crystal, space group, case, method, remark, result
quartz (O2Si), #154, "Ir-on-Si substitution (Ir_Si), charge +2, spin 1/2, about C2 symmetry, nucleus: Si with 4 O at 1.58 to 1.74 Å, 3.2 Å from the atom with the most spin, mean of 2 alike", r2SCAN on HSE06 geometries, the isotropic part lacks core polarization, isotropic part of the ²⁹Si hyperfine tensor -4.06 MHz; anisotropic ²⁹Si hyperfine constant b (A∥ = a + 2b) -0.95 MHz
InGaZnO4 quenched into the amorphous state at 3 K ps⁻¹, -, "O atom (bonded to 2 In, 1 Ga and 1 Zn; 3.17 Å from the defect) at interstitial H (charge +1; as a hydroxyl; nearest metals Zn at 2.4 Å, In at 2.7 Å, Zn at 2.9 Å, Ga at 3.0 Å and Zn at 3.0 Å)", HSE06 on r2SCAN geometries, such values missed their lab check; a learned potential made the glass; includes a lasting rearrangement of the glass, nuclear quadrupole coupling constant C_Q of ¹⁷O 4.34 MHz
"Ru(0001), with a quarter layer of O in hcp hollows (2×2)", -, "reaction RuCp2 → C10H9Ru* + H* (dissociative adsorption), 1.01 nm² cell", transition-state theory on r2SCAN+rVV10, this method missed its lab check on barriers, "log10 of the surface reaction rate constant in s⁻¹, starting from the adsorbed state, at 100 °C 10.6; log10 of the surface reaction rate constant in s⁻¹, starting from the adsorbed state, at 200 °C 11.2; log10 of the surface reaction rate constant in s⁻¹, starting from the adsorbed state, at 300 °C 11.6; log10 of the surface reaction rate constant in s⁻¹, starting from the adsorbed state, at 400 °C 11.9"
monoclinic HfO2, #14, "vacancy–Si defect pair (Vac_O–Si_Hf), charge +2, on the O site with 3 Hf at 2.04 to 2.14 Å and the O site with 4 Hf at 2.14 to 2.25 Å, atom: Hf with 6 O at 2.02 to 2.21 Å, 2.2 Å from the defect", r²SCAN, -, ground-state Bader charge of Hf 2.61 e; change in Hf Bader charge relative to the perfect crystal -0.04 e